Simulation summary

compound & case & functional & remark & result \\
\hline
HfCl$_{4}$ adsorption on GaN(10$\bar{1}$0) bearing Ga–OH and N–H terminations, one per top atom & molecular adsorption, coverage 1.01 nm⁻² & r2SCAN+rVV10 & - & shortest Hf_ads–O_surf bond distance 2.22 angstrom; d$_{min}$(H···Cl) for N-H···Cl hydrogen bonds donated by the surface 2.51 angstrom; largest-magnitude change in Hf-Cl bond length on adsorption (signed) 0.210 angstrom \\
elementary step CCCHCH(O)O* + * → CHCC* + HCOO* on W(110) & - & harmonic transition-state theory on rev-vdW-DF2 & this method missed its lab check on barriers & log10 of the rate constant of the forward reaction in s⁻¹ at 200 °C 0.9; log10 of the rate constant of the forward reaction in s⁻¹ at 300 °C 3.2; log10 of the rate constant of the forward reaction in s⁻¹ at 400 °C 4.8; base-10 logarithm of the per-site reverse rate constant in s⁻¹ at 300 °C and unit coverages 3.2 \\
dissociative electron capture by gaseous W(CO)$_{4}$(OH$_{2}$) to form the W(CO)$_{4}$⁻ anion and neutral H$_{2}$O & - & B2GP-PLYP-D3(BJ)//ωB97X-D3(BJ) & not checked against measurements & thermochemical threshold at 0 K -0.77 eV \\
tetragonal P42/nmc phase of HfO$_{2}$ with Y (3.12% of cation sites) and Sc (3.12% of cation sites), charge-balanced by vacancies on 1.56% of the O sublattice & σ = 0, single SQS configuration, Hf$_{30}$YScO$_{63}$ & HSE06 on r2SCAN+rVV10 geometries & not checked against measurements; the tetragonal cell is distorted, and is tetragonal only on average & shift of the highest occupied level from its position in the polar Pca2_1 phase, using anion alignment -0.01 eV; CBM position referenced to the CBM of the polar Pca21 phase, using anion alignment 0.81 eV \\